First-principles data

BLYP run on AgPt4Ca (space group F-43m, cubic), neutral interstitial hydrogen atom, 24-atom cell, from the pure elements (remark: doubtful: it includes the strain energy of another functional's geometry) finished: energy of formation = 0.80 eV
HSE run on Pt5RhY2 (space group Pbam, orthorhombic), neutral platinum vacancy (site 1 of 3), 32-atom cell, from the pure elements (remark: doubtful: it includes the strain energy of another functional's geometry) finished: energy of formation = 1.80 eV